First-principles data

r²SCAN gives Zr6MnSe2 (No. 189) an average Bader charge of Zr of 0.83 e, an average Bader charge of Mn of -1.74 e and an average Bader charge of Se of -1.63 e.
r2SCAN+rVV10 predicts that LiTl3Th2Te6 (C2/m) has an average Bader charge of Li of 0.91 e, an average Bader charge of Tl of 0.49 e, an average Bader charge of Th of 2.03 e and an average Bader charge of Te of -1.07 e.
r²SCAN gives YZrIr2Ga4 (No. 38) an average Bader charge of Y of 1.72 e, an average Bader charge of Zr of 1.65 e, an average Bader charge of Ir of -1.70 e and an average Bader charge of Ga of 0.01 e.
r²SCAN gives Sc3Cu4Sn4 (No. 71) an average Bader charge of Sc of 1.52 e, an average Bader charge of Cu of -0.38 e and an average Bader charge of Sn of -0.76 e.
r2SCAN+rVV10 gives CaPb2I6 (No. 166) an average Bader charge of Ca of 1.53 e, an average Bader charge of Pb of 0.99 e and an average Bader charge of I of -0.58 e.
r²SCAN gives Zr2GaP (P21/m) an average Bader charge of Zr of 1.34 e, an average Bader charge of Ga of -0.94 e and an average Bader charge of P of -1.73 e.
r²SCAN predicts that Ca3Rh6As5 (No. 59) has an average Bader charge of Ca of 1.40 e, an average Bader charge of Rh of -0.41 e and an average Bader charge of As of -0.35 e.
r2SCAN+rVV10 predicts that Ba2EuI6 (P-62m) has an average Bader charge of Ba of 1.51 e, an average Bader charge of Eu of 1.50 e and an average Bader charge of I of -0.75 e.
r²SCAN predicts that Fe3SnGe (R-3m) has an average Bader charge of Fe of 0.12 e, an average Bader charge of Sn of 0.00 e and an average Bader charge of Ge of -0.37 e.
r2SCAN+rVV10 predicts that CsHg2Cl4 (No. 2) has an average Bader charge of Cs of 0.88 e, an average Bader charge of Hg of 0.70 e and an average Bader charge of Cl of -0.57 e.
r2SCAN+rVV10 predicts that NaIn5I6 (No. 12) has an average Bader charge of Na of 0.87 e, an average Bader charge of In of 0.63 e and an average Bader charge of I of -0.67 e.
r²SCAN predicts that PuPd5Al2 (I4/mmm) has an average Bader charge of Pu of 1.42 e, an average Bader charge of Pd of -1.06 e and an average Bader charge of Al of 1.95 e.
r²SCAN gives La2PtGa7 (P4mm) an average Bader charge of La of 1.52 e, an average Bader charge of Pt of -1.54 e and an average Bader charge of Ga of -0.21 e.
r²SCAN predicts that La2AlN3 (C2/c) has an average Bader charge of La of 1.85 e, an average Bader charge of Al of 2.45 e and an average Bader charge of N of -2.05 e.
r²SCAN predicts that Ca2MgZn3Al4 (No. 115) has an average Bader charge of Ca of 1.37 e, an average Bader charge of Mg of 1.45 e, an average Bader charge of Zn of -1.46 e and an average Bader charge of Al of 0.05 e.
r2SCAN+U gives PbVF5 (I4/m) an average Bader charge of Pb of 1.67 e, an average Bader charge of V of 2.12 e and an average Bader charge of F of -0.76 e.